Simulation summary

When a Co atom occupying a Zn lattice site (Co_Zn) in ZnInGaO4 (indium gallium zinc oxide) in R3m is calculated with HSE (remark: less sure for a partly filled d or f shell; the host's gap may be too narrow; this method missed its lab check), the donor level (+1/0) above E_v is 1.62 eV and the donor level (+1/0) below E_c is 1.42 eV.
When an O atom (bonded to 4 In; 2.74 Å from the defect) at an O vacancy (charge 0; the missing O was bonded to 4 In; nearest metals In at 1.6 Å, In at 2.0 Å, In at 2.2 Å, In at 2.6 Å and Ga at 3.7 Å) in amorphous In-Ga-Zn oxide (In:Ga:Zn = 4:1:1) is calculated with HSE06 on r²SCAN geometries (remark: such values missed their lab check; a learned potential made the glass; it may ionize in a larger cell; the sign means little, as η is near 1), the ¹⁷O quadrupole coupling constant (C_Q) is -3.39 MHz.
When an In atom (neighbours O at 2.08, 2.10, 2.13, 2.16, 2.21 and 2.47 Å; nearest metal In at 3.12 Å; 5.01 Å from the defect) at an O vacancy (charge +1; the missing O was bonded to 2 In, 1 Ga and 1 Zn; nearest metals In at 1.7 Å, In at 1.9 Å, Ga at 2.2 Å, Zn at 3.0 Å and Ga at 3.4 Å) in amorphous phase of In-Ga-Zn-O with 3:1:2 cation stoichiometry is calculated with r²SCAN (remark: not checked against measurements; a learned potential made the glass; it may ionize in a larger cell; this method's Ga and In couplings were 30 to 70% too small in two measured radicals; the isotropic part lacks core polarization; this form is never the stable one in HSE06), the isotropic hyperfine interaction with the indium-115 nucleus is 48.0 MHz, the principal value of A(¹¹⁵In) with the smallest magnitude is 46.2 MHz, the second-strongest principal hyperfine coupling to the indium-115 nucleus is 46.5 MHz and the A_max(¹¹⁵In) (hyperfine principal value of largest magnitude) is 51.2 MHz.
When a C atom (bonded to O and 2 C, and to Si of the surface) of intact adsorbed acetone on clean Si-Co-Si trilayer-terminated CoSi2(111) (surface coverage 0.91 nm⁻²) is calculated with r²SCAN+rVV10 (remark: a bond of the surface opens), the internuclear distance of the carbon-oxygen bond is 1.46 Å, the smallest bond length d(C–C) is 1.51 Å, the largest bonded C–C distance is 1.52 Å, the d(C–Si_surf) is 1.95 Å and the height along the surface normal, measured from the adsorbate-free slab's topmost heavy atom is 2.3 Å.
When a single Cu impurity atom in a bond-switched amorphous SiO2 network at ordinary density (total charge 0, sample mean over the set of cells) is calculated with HSE06 on r²SCAN geometries (remark: not checked against measurements; the glass is a bond-switching model), the barrier for 10 Å migration out of its deepest site is 0.46 eV.
When the Al recoil in AlN (aluminum nitride) in P63mc (wurtzite, PKA bonded to 4 N, 192-atom supercell at 0 K, recoil direction [0.91 -0.22 -0.69 -1], 48° from the direction to a bonded neighbor, impact parameter 0.9 Å with the N atom 4.3 Å ahead) is calculated with r²SCAN molecular dynamics (remark: not checked against measurements; from the kinematics of one head-on collision with a free atom), the minimum xenon ion kinetic energy to reach the recoil threshold for any stable defect is 72.5 eV and the minimum electron kinetic energy to reach the recoil threshold for any residual lattice damage is 370 keV.
We ran r²SCAN+rVV10 on the reaction Si-H* + ZrCl4 → Si-ZrCl3* + HCl (ligand exchange on a hydrogen-ended surface) on silicon (100)-(2×1) surface, dimer dangling bonds each saturated by one H (surface cell area 1.18 nm²) and found that its product-state bond length of the newly formed Zr–Si bond is 2.68 Å.
We ran rev-vdW-DF2 on r²SCAN+rVV10 geometries on one Cr atom on free-standing monolayer 1H-WS2 with two S vacancies, one in each face and as close as they can be (remark: not checked against measurements; assumes that the spin changes freely) and found that its E_b for penetration through the sheet, from the landing site is 2.88 eV.
When the reaction O-H* + (O)2Hf(NMe2)2* → (O)3Hf(NMe2)* + HNMe2 (later ligand exchange; following O-H* + Hf(NMe2)4 → O-Hf(NMe2)3* + HNMe2 and then O-H* + O-Hf(NMe2)3* → (O)2Hf(NMe2)2* + HNMe2; the grafted Hf is bonded to four O of the surface) on monoclinic HfO2(-111) ALD starting surface with 2.3 terminal hydroxyls and 2.3 bridging hydroxyls (OH) per nm² (surface cell area 1.31 nm²) is calculated with r²SCAN+rVV10, the TS distance between the H and N atoms that become bonded is 1.36 Å, the TS distance between the Hf and O atoms that become bonded is 2.25 Å, the R(O-H) in the transition-state geometry, bond broken is 1.18 Å, the R(Hf-N) in the transition-state geometry, bond broken is 2.17 Å and the lower bound on the size of the imaginary frequency along the reaction coordinate at the TS is 1032 cm-1.
When HfCl4 adsorbed on a full inhibitor layer of trimethylamine (bound by NMe3 → C3H8N* + ½ H2; 3.2 per nm²), less one molecule per cell, on bare ruthenium(0001) (1.57 nm² slab cell, gas phase at 10 Pa) is calculated with transition-state theory on r²SCAN+rVV10 (remark: not checked against measurements; with estimated vibrations), the common logarithm of the fraction of sites occupied by the intact molecule at equilibrium at 250 °C, disregarding reactions is 0.0.
We ran r²SCAN ΔSCF on r²SCAN+rVV10 geometries on a surface O atom (bonded to Si, and to Hf of the adsorbate; level with the adsorbate-free surface's top heavy atom) beside the adsorbed product of the step (O)2HfCl2* + H2O → (O)2HfCl(OH)* + HCl (earlier: HfCl4 binds at O-H and loses Cl as HCl, then the grafted group loses Cl as HCl to another O-H) on a-SiO2 (4.1 OH/nm²) (surface coverage 0.69 nm⁻²) (remark: its lab check passed, but had no case like this; one small patch, and a learned potential made the glass; the surface is metastable, as it has a lower form; the product may have lower forms) and found that its O 1s core-level binding energy (CLBE, from the surface's pre-adsorption vacuum level, aligned to one measured peak) is 537.35 eV, its O 1s relative binding energy (substrate line set to zero) is -0.85 eV, its O 1s BE shift from the substrate line (initial-state part only) is -0.47 eV and its relaxation contribution to the O 1s chemical shift with respect to the substrate peak is -0.38 eV.
We ran HSE on a complex of an O vacancy defect and a Ge atom occupying a Ga lattice site (Vac_O–Ge_Ga) in monoclinic gallium oxide (most favourable atomic arrangement for each defect charge) (remark: not checked against measurements) and found that its min eig(P_ij), elastic dipole tensor, q = +1, E_F − E_VBM = 0 (positive for expansion) is -10.7 eV, its second-largest principal value of the elastic dipole tensor P_ij at q = +1 with the Fermi level at the valence band edge (positive sign for expansion) is -3.7 eV and its largest principal value of the elastic dipole tensor in charge state +1 with the Fermi level at the VBM (positive for lattice expansion) is 1.9 eV.
We ran r²SCAN on r²SCAN+rVV10 geometries on reacted HfCp2Me2 (split into C10H10Hf (on W) and 2 × CH3 (on W)) on clean (110) surface of tungsten (surface coverage 0.88 nm⁻²) (remark: other products may be lower) and found that its work function of the adsorbate-covered surface is 3.39 eV.
We ran RPBE//rev-vdW-DF2 on the reaction RhCp(CO)2* → RhCp(CO)* + CO* on Rh(111) precovered with 10.2 O per nm² (1.57 nm² surface supercell) and found that its saddle-point energy with respect to the gaseous reactant is 0.39 eV and its ΔE_TS relative to the clean surface (gas-phase reference for both) is 1.78 eV.
When a Zn atom (bonded to 4 O; 3.84 Å from the defect) at an O vacancy holding one H (charge -1; as H on metal; the missing O was bonded to 2 In and 2 Zn; nearest metals Zn at 2.0 Å, Zn at 2.1 Å, In at 2.1 Å, In at 2.3 Å and In at 3.7 Å) in amorphous phase of In-Ga-Zn-O with 5:1:6 cation stoichiometry is calculated with r²SCAN (remark: such values missed their lab check; a learned potential made the glass; metals trap two of the electrons, and in HSE06 such forms are almost never as stable as charge +1; includes a lasting rearrangement of the glass), the C_Q(⁶⁷Zn) is -21.0 MHz and the quadrupolar asymmetry parameter η_Q is 0.82.
When the gas-phase reaction AlCl2(OSiH3) → AlCl2 + OSiH3 is calculated with r²SCAN-D4//PBE0-D3(BJ) (remark: not checked against measurements), the bond-breaking enthalpy at 298 K is 523.1 kJ/mol.
We ran RPBE on r²SCAN+rVV10 geometries on lone Au atom on a substrate-free h-BN monolayer with a four-atom hole left by taking out one B and its three nearest neighbours (remark: not checked against measurements; leaving the opening costs more) and found that its E_b for penetration through the sheet, from the landing site is 0.39 eV.
When a surface Mo atom (bonded to O and 10 Mo, and to N of the adsorbate; 1.0 Å below the adsorbate-free surface's top heavy atom) beside reacted N2O (split into N2 (on Mo) and O (on Mo)) on p(2×1)-O/Mo(110) (0.5 ML, threefold hollow) (surface coverage 0.89 nm⁻²) is calculated with r²SCAN+rVV10 (remark: other products may be lower), the internuclear distance of the molybdenum-oxygen bond is 2.11 Å, the smallest bond length d(Mo–Mo) is 2.62 Å, the largest bonded Mo–Mo distance is 3.28 Å and the distance from surface Mo to the bonded N atom of the adsorbate is 2.15 Å.
When a Ca atom occupying an Al lattice site (Ca_Al) in corundum (alumina) (overall spin moment 1 μB when the defect charge is 0, 0 μB when it is -1) is calculated with HSE, the acceptor level (0/−1) above E_v is 0.99 eV and the acceptor level (0/−1) below E_c is 7.12 eV.
We ran CCSD(T)//ωB97X-D3(BJ) on the gas-phase dissociation 1,4-C6H4(NH2)2 → C6H6N (SMILES Nc1cc[c]cc1) + NH2 (parent molecule: 1,4-diaminobenzene) (remark: not checked against measurements) and found that its bond cleavage energy at 0 K is 4.37 eV.
We ran binary-encounter-Bethe (BEB) theory on Hartree-Fock orbitals with an ωB97M-V threshold on gaseous Sn(iPr) (name: isopropyltin) (remark: not checked against measurements) and found that its k_iz (Maxwellian, T_e = 2 eV) is 1.6e-15 m³/s, its k_iz (Maxwellian, T_e = 3 eV) is 7.4e-15 m³/s, its k_iz (Maxwellian, T_e = 5 eV) is 3.1e-14 m³/s and its k_iz (Maxwellian, T_e = 10 eV) is 1.2e-13 m³/s.
We ran PBE0-D3(BJ)//ωB97X-D3(BJ) on the gas-phase dissociative electron attachment e⁻ + AlCl(SMe) → AlCl + SMe⁻ (remark: not checked against measurements) and found that its thermochemical threshold at 0 K is 0.20 eV.
When the reaction Ru(cymene)(chd) → C16H21Ru* + H* (by C-H scission; Ru(cymene)(chd) = (1,3-cyclohexadiene)(p-cymene)ruthenium) on bare C54-TiSi2(001) (1.57 nm² cell) is calculated with rev-vdW-DF2//r²SCAN+rVV10 (remark: not checked against measurements; the slab has a lower form), the ΔE_r for forming the adsorbed products from the non-interacting reactants is -3.09 eV.
We ran ωB97M-V/SMD//B3LYP-D4 on Si-Si bond cleavage in SiH2(OH)-SiH(SiH3)2 (a cluster model of silicon) by HF in aqueous solution (with 3 extra explicit water molecules and 1 M etchant, via an associative route) (remark: this method missed its lab check; the change with temperature is unreliable) and found that its activation free energy at 80 °C (largest rise from the reactants or any earlier minimum) is 74.7 kJ/mol and its common logarithm of the transition-state theory (TST) rate per bond per second in 1 molar etchant at 80 °C is 1.8.